| compound | case | theory | remark | result |
|---|---|---|---|---|
| SrTiO3 in the perovskite structure with 1 Zn and 2 La substituting for Ti and Sr, respectively, per 4 f.u. | stress-free P1 structure, lowest-energy arrangement identified | r²SCAN+rVV10 | not checked against measurements | share of O in the valence band edge 0.73; share of Zn in the valence band edge 0.22; share of Ti in the conduction band edge 0.92; share of O in the conduction band edge 0.05 |
| periodic (110) heterostructure of alternating SrTiO3 and LaAlO3 perovskite layers | 1 and 1 cation planes in turn, stress-free, space group Pmma | r²SCAN+rVV10 | not checked against measurements | share of O in the valence band edge 0.96; share of Ti in the conduction band edge 0.85; share of O in the conduction band edge 0.10 |
| rutile TiO2 | (100) film at -2% biaxial strain, space group Pnnm | r²SCAN+rVV10 | not checked against measurements | share of O in the valence band edge 0.94; share of Ti in the valence band edge 0.06; share of Ti in the conduction band edge 0.95; share of O in the conduction band edge 0.05 |
| GdScO3 crystallized in a perovskite lattice | (001) layer biaxially strained by -1%, P21/m space group | r²SCAN+rVV10 | not checked against measurements; 4f levels left out | share of O in the valence band edge 0.95; share of Sc in the conduction band edge 0.79; share of Gd in the conduction band edge 0.12; share of O in the conduction band edge 0.09 |
| LaAlO3 crystallized in a perovskite lattice | (001)-oriented film under +2% biaxial strain, space group Imma | r²SCAN+rVV10 | not checked against measurements | share of O in the valence band edge 0.96; share of La in the conduction band edge 0.88; share of O in the conduction band edge 0.12 |
| perovskite SrTiO3 supercell of 4 formula units with 2 Sr replaced by Nd and another 1 Sr removed | most stable ordering identified (Cm), optimized at zero stress | r²SCAN+rVV10 | not checked against measurements; 4f levels left out | share of O in the valence band edge 0.97; share of Ti in the conduction band edge 0.92; share of O in the conduction band edge 0.06 |
| SrTiO3 in the perovskite structure with 1 In and 1 F substituting for Ti and O, respectively, per 8 f.u. | stress-free P1 structure, lowest-energy arrangement identified | r²SCAN+rVV10 | not checked against measurements | share of O in the valence band edge 0.97; share of Ti in the conduction band edge 0.92; share of O in the conduction band edge 0.05 |
| Sn-doped SrTiO3 perovskite (2 Sn replacing Ti per 8 f.u.) | one quasi-random cell, stress-free, space group Cmc21 | r²SCAN+rVV10 | not checked against measurements; its symmetry isn't settled | share of O in the valence band edge 0.98; share of Ti in the conduction band edge 0.93; share of O in the conduction band edge 0.05 |
| rutile cell of 8 TiO2 formula units with 4 Ti replaced with Sc and 2 O atoms removed | stress-free P1 structure, lowest-energy arrangement identified | DFT (PBEsol) | not checked against measurements; the rutile cell is probably only metastable | share of O in the valence band edge 0.95; share of Ti in the conduction band edge 0.80; share of O in the conduction band edge 0.10; share of Sc in the conduction band edge 0.10 |
| anatase TiO2 with 4 Y for Ti and 2 O vacancies in 8 formula units | lowest arrangement found, stress-free, space group C2/c | r²SCAN+rVV10 | not checked against measurements; the anatase cell is probably only metastable; the anatase cell is partly reconstructed | share of O in the valence band edge 0.94; share of Ti in the conduction band edge 0.84; share of O in the conduction band edge 0.08; share of Y in the conduction band edge 0.08 |
| rutile-structured TiO2 with 2 aluminum substituted for titanium and 1 missing oxygen atom per 8 formula units | most stable configuration found, (001)-oriented film, 0% in-plane biaxial strain, Cm symmetry | r²SCAN+rVV10 | not checked against measurements | share of O in the valence band edge 0.98; share of Ti in the conduction band edge 0.89; share of O in the conduction band edge 0.09 |
| SrZrO3 crystallized in a perovskite lattice | (001) layer biaxially strained by -1%, P21/m space group | r²SCAN+rVV10 | not checked against measurements | share of O in the valence band edge 0.95; share of Zr in the conduction band edge 0.84; share of Sr in the conduction band edge 0.09; share of O in the conduction band edge 0.07 |
| layered Ruddlesden-Popper perovskite Sr3Ti2O7 | (001) layer biaxially strained by +0.5%, I4/mmm space group | r²SCAN+rVV10 | not checked against measurements | share of O in the valence band edge 0.98; share of Ti in the conduction band edge 0.94 |
| rutile TiO2 with 2 Al for Ti and 1 O vacancy in 8 formula units | lowest arrangement found, (101) film strained 50% of the way to the lattice of MoO2, space group P1 | r²SCAN+rVV10 | not checked against measurements | share of O in the valence band edge 0.97; share of Ti in the conduction band edge 0.89; share of O in the conduction band edge 0.09 |
| a (100) superlattice of anatase TiO2 and SiO2 | 1 and 1 cation planes in turn, stress-free, space group P21/m | r²SCAN+rVV10 | not checked against measurements | share of O in the valence band edge 0.94; share of Ti in the valence band edge 0.06; share of Ti in the conduction band edge 0.98 |
| rutile TiO2 with 2 Y for Ti and 1 O vacancy in 8 formula units | lowest arrangement found, (110) film at 0% biaxial strain, space group Imm2 | r²SCAN+rVV10 | not checked against measurements; for one orientation of the dopants | share of O in the valence band edge 0.99; share of Ti in the conduction band edge 0.93; share of O in the conduction band edge 0.06 |
| SrHfO3 in the perovskite structure with 1 Ga and 1 F substituting for Hf and O, respectively, per 8 f.u. | stress-free P1 structure, lowest-energy arrangement identified | r²SCAN+rVV10 | not checked against measurements | share of O in the valence band edge 0.94; share of Hf in the conduction band edge 0.83; share of Sr in the conduction band edge 0.10; share of O in the conduction band edge 0.06 |
| perovskite SrHfO3 containing 1 Sr vacancy and 2 interstitial H per 8 formula units | lowest in energy of the configurations tested, no applied stress, space group Pm | r²SCAN+rVV10 | not checked against measurements | share of O in the valence band edge 0.96; share of Hf in the conduction band edge 0.81; share of Sr in the conduction band edge 0.13; share of O in the conduction band edge 0.06 |
| SrTiO3 in the perovskite structure with 1 Mg and 2 La substituting for Ti and Sr, respectively, per 4 f.u. | stress-free P1 structure, lowest-energy arrangement identified | r²SCAN+rVV10 | not checked against measurements | share of O in the valence band edge 0.95; share of Ti in the conduction band edge 0.93; share of O in the conduction band edge 0.05 |
| SrTiO3 in the perovskite structure with 4 La and 4 Sc substituting for Sr and Ti, respectively, per 8 f.u. | SQS, no configurational averaging, zero stress, space group: P1 | r²SCAN+rVV10 | not checked against measurements | share of O in the valence band edge 0.94; share of Ti in the conduction band edge 0.84; share of O in the conduction band edge 0.09 |
| Ruddlesden-Popper Sr2TiO4 with 1 Zr for Ti in 4 formula units | stress-free, space group P4/m | r²SCAN+rVV10 | not checked against measurements | share of O in the valence band edge 0.97; share of Ti in the conduction band edge 0.95 |
| Sr2TiO4:Pb (Ruddlesden-Popper structure, 2 Pb in place of Sr per 4 f.u.) | most stable ordering identified (P-1), optimized at zero stress | r²SCAN+rVV10 | not checked against measurements | share of O in the valence band edge 0.69; share of Pb in the valence band edge 0.28; share of Ti in the conduction band edge 0.92; share of O in the conduction band edge 0.06 |
| NaCl-type MgO with 1 Be substituted for Mg per 16 formula units | (111) film coherently strained to TiN, space group Cm | r²SCAN+rVV10 | not checked against measurements | share of O in the valence band edge 0.98; share of O in the conduction band edge 0.50; share of Mg in the conduction band edge 0.44; share of Be in the conduction band edge 0.06 |
| periodic stack of TiO2 and HfO2 (110) layers sharing one rutile lattice | layers 1 and 3 cation planes thick, respectively, unstressed cell, space group Pm | r²SCAN+rVV10 | not checked against measurements | share of O in the valence band edge 0.99; share of Ti in the conduction band edge 0.90; share of O in the conduction band edge 0.08 |